Calculated properties

| crystal | symmetry | method | result |
|---|---|---|---|
| YMnIrSi2 | I-4m2 | r2SCAN | magnitude of the Mn spin magnetic moment with spin-orbit coupling 3.21 μB |
| BaF5Fe | C2/c | r2SCAN+U | Ba-site Vzz 6.75 ×10²¹ V/m²; EFG asymmetry parameter η at the Ba site 0.53; unsigned quadrupole coupling constant (QCC) of Ba 38.5 MHz; highest nuclear quadrupole resonance frequency of barium 20.2 MHz; Fe-site Vzz 6.86 ×10²¹ V/m²; EFG asymmetry parameter η at the Fe site 0.19 |